DFT results

DFT-r2SCAN gives orthorhombic Hf3N5Zr2 (Immm) ((100) in-plane biaxial strain of +1%) a DOS within ~0.2 eV of EF of 0.297 states/eV per atom, an energy relative to the unstrained structure of 3.572 meV atom⁻¹ and an avg. in-plane stress (+ = tension) of 5.205 GPa.
RPBE predicts that rhombohedral C2ScV (R-3m) ((10-10) in-plane biaxial strain of +2.4%) has a DOS within ~0.2 eV of EF of 0.223 states/eV per atom and an average band velocity magnitude at EF of 4.218 10⁵ m/s.